{"formula": "BiNbTi6", "sg": "Amm2, No. 38", "case": "V_Ti[0] (site 2 of 4), simulation box of 32 atoms", "xc": "r2SCAN meta-GGA", "N(E) within ~0.4 eV of EF [states/eV per atom]": 1.117}
{"formula": "Hf2Ti2VSe10", "sg": "C2/m", "case": "sheet, 2 layers", "xc": "r2SCAN+D3(BJ)-ATM", "work function [eV]": 5.81}
{"formula": "In2MgS2Te2", "sg": "C2, No. 5", "xc": "PBE0-1/3", "theoretical band-gap energy [eV]": 3.18}
{"formula": "Ca2Cu3Ge4Zn", "sg": "P-4m2, No. 115", "case": "V_Cu[0] (4-fold site), simulation box of 30 atoms", "xc": "DFT (PBEsol)", "N(E) within ~0.4 eV of EF [states/eV per atom]": 0.347}
{"formula": "ordered MoVS3.5Se0.5", "sg": "P1, No. 1", "case": "W_Mo (next to 5 S and 1 Se), 1 in every 4 substituted", "xc": "rVV10", "N(E) within ~0.4 eV of EF [states/eV per atom]": 0.584}
{"formula": "Ta6Mo6S11NSe12", "case": "sheet", "xc": "HSE06 hybrid DFT", "N(E) within ~0.4 eV of EF [states/eV per atom]": 0.272}
{"formula": "ordered Ga0.75Al0.25P0.5Sb0.5", "sg": "Cmm2, No. 35", "xc": "HSE06 hybrid DFT", "theoretical largest gap near EF [eV]": 0.957, "theoretical HOMO-LUMO gap [eV]": 0.957}
{"formula": "Zr2PdAl", "case": "(110) film, about 11 Å thick, with In for the outermost Al", "xc": "DFT-LDA", "work function [eV]": 4.22}